compound	symmetry	method	result
BiCuO2	P21/m, #11	DFT-PBEsol	density ρ 7.97 g/cm^3
LiNi2MnO4	Cmmm, #65	r²SCAN+U	enthalpy of formation -1.7 eV per atom
SrBi2	Cmcm, #63	DFT-r2SCAN	enthalpy of formation -0.7 eV per atom
YTh	P4/mmm, #123	linear response in PBEsol	electron-phonon coupling constant λ 0.69
LaCu4Ga	Cmmm	DFT-r2SCAN	bulk resistivity at room temperature 20 μΩ·cm
Ti2Ir3Au3	P4/mmm	the learned potential PET-MAD, at its own relaxed structure and not DFT's	MLIP-relaxed volume 16.12 Å³ per atom; ML-potential energy of formation for structures optimised with the same potential -0.466 eV per atom; formation energy with respect to competing phases, with relaxations and energies from the same ML interatomic potential 122 meV per atom
Cd2ZnS3	Cmc21, #36	DFT-HSE06	net magnetization 0.0 μB/atom
CeOsPN	P4/nmm, #129	DFT-r2SCAN	density ρ 9.94 g/cm^3; decomposition energy ΔEd (compound minus competing phases) -30 meV per atom; DOS at the Fermi level 0.39 per eV per atom